Calculated properties

* NbP in I41md, free-standing 1.09 nm thick (112) film, 10 atomic layers, unlike faces with the top one Nb-terminated, with 3.4 N atoms/nm² adsorbed in an ordered layer on the top face, 300 K, current along [1-10]: PBEsol on rescaled r2SCAN geometries (remark: not checked against measurements; functionals differ widely on its moments; very sensitive to the Fermi level) ballistic conductance per width 2.11 G₀/nm, ballistic conductance per cross-sectional area 0.151 ×10¹⁵ S/m², ratio to the bulk's ballistic conductance per area 2.10, ratio to the bulk's conductivity (at the same constant relaxation time) 0.648, ratio to the clean film's ballistic conductance (along the same crystal direction) 0.573
* niobium arsenide in I4_1md, freestanding 1.13-nm-thick (112)-oriented thin film, 10 atomic layers, unlike faces with the top one Nb-terminated, with 3.2 F atoms/nm² adsorbed in an ordered layer on the top face, 300 K, current along [1-10]: RPBE on rescaled r2SCAN geometries (remark: not checked against measurements; functionals differ widely on its moments) ballistic conductance per width 2.38 G₀/nm, ballistic conductance per cross-sectional area 0.161 ×10¹⁵ S/m², ratio to the bulk's ballistic conductance per area 2.68, ratio to the bulk's conductivity (at the same constant relaxation time) 0.987, share of the ballistic conductance in the majority spin channel 61 %, ratio to the clean film's ballistic conductance (along the same crystal direction) 1.22
* tantalum nitride in P-6m2, freestanding 3.03-nm-thick (0001)-oriented thin film, 21 atomic layers, both faces Ta-terminated, 300 K, current along [1-100]: r2SCAN (remark: not checked against measurements; magnetic here, unlike the bulk, perhaps spuriously; functionals differ widely on its moments; another spin state competes) ballistic conductance per width 7.03 G₀/nm, ballistic conductance per cross-sectional area 0.180 ×10¹⁵ S/m², ratio to the bulk's ballistic conductance per area 5.02, ratio to the bulk's conductivity (at the same constant relaxation time) 5.22, share of the ballistic conductance in the majority spin channel 21 %
* molybdenum phosphide in P-6m2, freestanding 3.02-nm-thick (0001)-oriented thin film, 19 atomic layers, both faces Mo-terminated, with 5.5 N atoms/nm² adsorbed in an ordered layer on the top face, 300 K, current along [11-20]: PBEsol + non-self-consistent spin-orbit coupling on rescaled r2SCAN geometries (remark: not checked against measurements) ballistic conductance per width (Fermi level shifted by -0.2 eV) 19.3 G₀/nm, ballistic conductance per width (Fermi level shifted by -0.1 eV) 19.8 G₀/nm, ballistic conductance per width (Fermi level shifted by +0.1 eV) 19.0 G₀/nm, ballistic conductance per width (Fermi level shifted by +0.2 eV) 18.3 G₀/nm
* cobalt in P6_3/mmc, freestanding 1.19-nm-thick (0001)-oriented thin film, 6 atomic layers, with 9.6 N atoms/nm² adsorbed in an ordered layer on the top face, 300 K, current along [11-20]: RPBE on rescaled PBEsol geometries (remark: not checked against measurements) ballistic conductance per width 13.5 G₀/nm, ballistic conductance per cross-sectional area 0.857 ×10¹⁵ S/m², ratio to the bulk's ballistic conductance per area 0.804, ratio to the bulk's conductivity (at the same constant relaxation time) 0.557, share of the ballistic conductance in the majority spin channel 42 %
* titanium aluminide in P4/mmm, freestanding 2.31-nm-thick (111)-oriented thin film, indices of the four-atom cell, 10 atomic layers, 300 K, current along [1-10]: PBEsol on rescaled r2SCAN geometries (remark: not checked against measurements; a lower magnetic state may have been missed; functionals differ widely on its moments) ballistic conductance per width (Fermi level shifted by -0.2 eV) 18.7 G₀/nm, ballistic conductance per width (Fermi level shifted by -0.1 eV) 18.0 G₀/nm, ballistic conductance per width (Fermi level shifted by +0.1 eV) 17.5 G₀/nm, ballistic conductance per width (Fermi level shifted by +0.2 eV) 15.6 G₀/nm
* trimolybdenum silicide in Pm-3n, freestanding 1.41-nm-thick (100)-oriented thin film, 11 atomic layers, both faces Mo/Si-terminated, 300 K, current along the less conductive in-plane <100> axis: PBEsol + non-self-consistent spin-orbit coupling on rescaled r2SCAN geometries (remark: not checked against measurements) ballistic conductance per width (Fermi level shifted by -0.2 eV) 11.0 G₀/nm, ballistic conductance per width (Fermi level shifted by -0.1 eV) 12.4 G₀/nm, ballistic conductance per width (Fermi level shifted by +0.1 eV) 13.0 G₀/nm, ballistic conductance per width (Fermi level shifted by +0.2 eV) 12.8 G₀/nm
* tantalum carbide in Fm-3m, freestanding 0.63-nm-thick (110)-oriented thin film, 4 atomic layers, 300 K, current along [1-10]: r2SCAN (remark: not checked against measurements) ballistic conductance per width (Fermi level shifted by -0.2 eV) 6.28 G₀/nm, ballistic conductance per width (Fermi level shifted by -0.1 eV) 6.27 G₀/nm, ballistic conductance per width (Fermi level shifted by +0.1 eV) 5.74 G₀/nm, ballistic conductance per width (Fermi level shifted by +0.2 eV) 5.56 G₀/nm